DFT-PBE gives the (10-10) surface of AgHF2 (space group R-3m) (5.6 Å film) a height difference between the highest and lowest nuclei in the film of 4.235 Å and a shortest nearest-neighbor distance of 0.981 Å.

r²SCAN+rVV10 gives ThSc (space group #123) an atomic volume of 28.3 Å3/atom.

PET-OMat-S (machine-learned potential) gives Si5C3 (space group #215) a frequency of the highest optical mode at Γ in the computed cell of 680.2 1/cm.

DFT-PBE predicts that Bi on the Se site in a sheet of TaSe2 (1 out of 24) has a calculated E_LUMO − E_HOMO of 0.000 eV.